* SnSiO4 (C2221), point defect Bi(Sn), 1 in 4: PBEsol+D3(BJ) net μ_spin per cell 1 Bohr magnetons, maximum site-projected spin moment 0.245 Bohr magnetons
* CdMg3O4 (Cm), (010) surface plane, 8.4 Å film: MACE-MPA-0+D3(BJ) (machine-learned potential) surface energy per unit area 1.41 J/m²
* NbMoO4 (P21/c): PBE N(E) within ~0.4 eV of E_F 0.416 states/eV per atom, degree of spin polarisation around E_F 56.59 %, maximum site-projected spin moment 2.142 Bohr magnetons
* FeB (Cmcm), (001) surface, 8.9 Å film: LDA work function 5.37 eV; vs lab value: FeB (Pnma): work function 3.6 eV
* Al2NP (R-3m), (10-10) surface, 4.5 Å film: PBEsol work function 4.42 eV
* Sb4Se3Te3, sheet: PBE electron band mass 0.33 m_0
* InGaSe2 (P-3m1), sheet, 1 layer: LDA (remark: doubtful: it includes the strain energy of another functional's geometry) heat of formation -0.44 eV atom⁻¹
* RuPdGeSi (P21), (100) surface plane, 14.4 Å film: r2SCAN calculated energy band gap 0.00 eV
* TlAs (F-43m), (110) surface plane, 6.7 Å film: PBE calculated energy band gap 0.24 eV
* MoGaAs (Fmm2), neutral Mo-on-As antisite, under +0.8% of biaxial strain in the (110) plane, 27-atom cell: rev-vdW-DF2 N(E) within ~0.4 eV of E_F 0.412 states/eV per atom
* MnCo3 (P4/mmm), (110) surface plane, 3.9 Å film: PBEsol ⟨d_NN⟩ 2.339 Å, z_max − z_min of the slab's atomic positions 2.111 Å, shortest interatomic distance 2.301 Å
* CdSb (Pbca), (010) surface, 8.3 Å film: r2SCAN EA 3.72 eV
* Sn2GeSi (Cm), (010) surface, 5.5 Å film: PBEsol work function 4.24 eV
* PbGeSSe (Pmn21), (100) surface, 6.0 Å film: PET-OMAD-S (machine-learned potential) (remark: doubtful: the cell's symmetry or starting geometry may have kept it from a lower structure) surface energy per unit area 0.51 J/m²
* Al3GaN4, sheet: r2SCAN IP 5.54 eV
* molybdic anhydride-II, sheet, 1 layer: LDA EA 7.15 eV; vs lab value: MoO3 (Pnma): electron affinity 6.4 eV